First-principles data

- diamond cubic Si (Fd-3m), Ga on Si's site next to Ga on Si's site, charge -1, spin 1/2, about D3d symmetry, nucleus: Si with 4 Si at 2.35 to 2.36 Å, 7.61 Å from the atom with the most spin, mean of 6 alike: PBEsol on HSE06 geometries net spin within the atom's Voronoi cell 0.008 electrons
- 4H-carborundum, Mn_Si, 4H polytype, charge -2, spin 5/2, on the hexagonal site of Si, about C3v symmetry, nucleus: Si with 4 C at 1.82 to 1.90 Å, 3.08 Å from the atom with the most spin, mean of 9 alike: DD-PBE0 on HSE06 geometries net spin within the atom's Voronoi cell 0.027 electrons
- monoclinic hafnium(IV) oxide, N_O–Mg_Hf pair, charge +2, spin 1/2, on the O site with 3 Hf at a mean 2.08 Å, about C1 symmetry, nucleus: Hf with 7 O at 2.07 to 2.26 Å, 3.31 Å from the atom with the most spin: DD-PBE0 on HSE06 geometries net spin within the atom's Voronoi cell 0.009 electrons